Crystal; Space group; System; Theory; Result
GdNbO4; C2/c; Ru substituting for Nb, 1 in 4; HISS; largest atomic spin magnetic moment 6.941 μB
Co6TaTi5; -; (010) film, about 12 Å thick ({110} on the underlying cubic axes), with Pt for the outermost Co; r2SCAN meta-GGA; net spin moment 0.44 Bohr magnetons per atom
Pb4SeTe3; P-1; -; GFN1-xTB (tight binding); cell volume per atom 28.9 Å3/atom
CuTiGe; I4/mmm; -; DFT-LDA; DOS within ~0.2 eV of EF 0.352 states/eV per atom
Y6As5Bi(010) surface; C2/m; 18.6 Å film; DFT (PBEsol); surface energy per unit area 1.54 J/m²
Bi2I5Br; P1; -; PBEsol+D3; harmonic mean of the directional hole effective masses 1.044 m_e
InTi2S; R-3m; bromine replacing sulfur (Br(S)), 25% Br; DFT (PBEsol); DOS within ~0.4 eV of EF 0.823 states/eV per atom
WSi2C3; P3m1; neutral vacant carbon site (Va(C)) (next to 3 Si and 1 W), 24-atom cell, from the pure elements; DFT (PBEsol); energy of formation 1.69 eV